Computed values

When a two-dimensional structure of Cl2Fe in R-3m, no. 166 (3-layer-thick film) is calculated with PBE, the DOS within ~0.2 eV of E_F is 0.847 states/eV per atom, the spin polarization near the Fermi level is -100 % and the largest local spin magnetic moment μ_spin is 3.409 μB.
We ran PET-MAD-S 1.6 (machine-learned potential) on SnGeSe2 in Pmc21 (remark: doubtful: it includes the strain energy of another functional's geometry) and found that its E_form is -0.3 eV/atom.
When a (0001) slab of rhombohedral Sb in R-3m, no. 166 (7.4-Å-thick slab) is calculated with LDA, the work function is 4.4 eV. When Sb (A7, R-3m) is measured, the work function is 4.56 eV (photoelectric).
When P(Se) (site 1 of 6) in MoSe6Te2W3 in P3m1, no. 156 (doped with 5.56% phosphorus) is calculated with rev-vdW-DF2 (remark: doubtful), the net spin magnetization integrated over the cell is 0.437 μB and the largest local spin magnetic moment μ_spin is 0.061 μB.
We ran LDA+U on V(O)^{0} (5-fold site) in Ba2CoO4 in Pnma, no. 62 (periodic cell with 28 atoms) (remark: not the ground state) and found that its net spin magnetization integrated over the cell is 18 μB and its largest local spin magnetic moment μ_spin is 3.018 μB.
When GeSiW in I4mm, no. 107 is calculated with PET-OMat-S (machine-learned potential), the E_form is -0.1 eV/atom.
When CuIr2 in I4/mcm, no. 140 is calculated with RPBE, the DOS within ~0.2 eV of E_F is 1.361 states/eV per atom.
When a (110) slab of CrRu2Zr in P4/mmm, no. 123 (6.7-Å-thick slab) is calculated with RPBE, the calculated bandgap is 0.0 eV.
When Ag(Pt) in NiAs-type PtSb in P6_3/mmc, no. 194 (sublattice concentration 1/16) is calculated with PBE, the DOS within ~0.4 eV of E_F is 0.491 states/eV per atom.
We ran PBE0@PBE on a (100) slab of α-F2HK in I4/mcm, no. 140 (11.2-Å-thick slab) and found that its CBM depth below vacuum is 0.7 eV.
When a (100) slab of Pt2Si in I4/mmm, no. 139 (7.9-Å-thick slab) is calculated with PBEsol, the DOS within ~0.2 eV of E_F is 0.528 states/eV per atom.
We ran HSEsol on a sheet of Ta4Se5S3 and found that its calculated bandgap is 0.0 eV.
When Hf2S5SeZr in Cm, no. 8 is calculated with PET-OMat-S+D3(BJ) (machine-learned potential), the E_form is -1.6 eV/atom.
When a (100) slab of FeB-type HfSi (13.7-Å-thick slab) is calculated with PBE, the work function is 2.8 eV.
When BaNb2O6Pb in P4/mmm, no. 123 is calculated with PBE, the DOS within ~0.4 eV of E_F is 0.294 states/eV per atom.
We ran PBEsol on AlPb3 in Pm-3m, no. 221 and found that its bulk modulus B is 48 GPa.
When Ta(Hf) in HfNbS4 in P-3m1, no. 164 (sublattice concentration 1/4) is calculated with PBEsol (remark: doubtful), the DOS within ~0.4 eV of E_F is 0.418 states/eV per atom.
We ran HSE06 on Cd3SeTe2 in P3m1 and found that its calculated bandgap is 1.3 eV.
When Bi(Te) in HgTe2Zn in P-4m2, no. 115 (doped with 12.5% bismuth) is calculated with PBE, the calculated gap between the highest occupied and lowest unoccupied levels is 0.000 eV.
When V(Nb)^{0} in NbScSi4 in I4/mmm, no. 139 (24-atom host supercell, chemical potentials taken from the elemental phases) is calculated with PBE (remark: doubtful: it includes the strain energy of another functional's geometry), the ΔE_f is 1.9 eV.
We ran HSE06 on the (11-20) surface of GaAl4P5 in R3m (5.8 Å film) and found that its calculated bandgap is 1.1 eV.
When InAlSO2 in P1 is calculated with MACE-MPA-0 (machine-learned potential), the V/N is 17 Å³ per atom.
When Bi(Hf) (8-fold site) in Hf3O8Ti in Fmm2, no. 42 (sublattice concentration 1/6) is calculated with PW91 (remark: doubtful: the moment doesn't fit the electron count, so bands are partly filled on this k-mesh), the calculated largest gap near E_F is 2.652 eV and the calculated gap between the highest occupied and lowest unoccupied levels is 0.000 eV.
We ran PBE on a (110) slab of zinc blende SeZn in F-43m, no. 216 (8.0-Å-thick slab) and found that its surface energy σ is 0.4 J/m². In the lab, it shows a surface energy of 0.6 J/m² ((110) face, fracture energy, fracture experiments).
We ran WC on Al(Si) in diamond cubic Si (sublattice concentration 1/54) (remark: doubtful: it includes the strain energy of another functional's geometry) and found that its substitutional energy is 1.0 eV.
When Ir3Co7 in P3m1 is calculated with optB88-vdW (remark: doubtful: it includes the strain energy of another functional's geometry), the E_form is 0.1 eV/atom.
We ran WC on a (11-20) slab of N2NbV in P3m1, no. 156 (4.7-Å-thick slab) (remark: doubtful: it includes the strain energy of another functional's geometry) and found that its surface energy σ is 1.6 J/m².
We ran LDA on FeB-type SiTi in Pnma, no. 62 (remark: doubtful: it includes the strain energy of another functional's geometry) and found that its E_form is -0.8 eV/atom. As measured, SiTi (Pnma) has a formation enthalpy of -164.6 kJ/mol (298 K).
When a (010) slab of GePdPtSi in P2_1/m, no. 11 (5.4-Å-thick slab) is calculated with SevenNet-0 (machine-learned potential), the surface energy σ is 0.9 J/m².
When Ba2CaS6W in I4/m, no. 87 is calculated with PBEsol, the lattice parameter along the a axis is 6.897 Å and the lattice constant c is 10.24 Å.
When a two-dimensional structure of SeTeW in P6_3mc, no. 186 (2-layer-thick film) is calculated with r²SCAN, the calculated lowest direct band-gap energy E_dir is 0.876 eV.
We ran PW91 on Mn(Ti)^{0} in MnO8Ti3 in P6_3mc, no. 186 (24-atom host supercell, chemical potentials taken from the elemental phases) (remark: doubtful: it includes the strain energy of another functional's geometry) and found that its ΔE_f is 4.1 eV.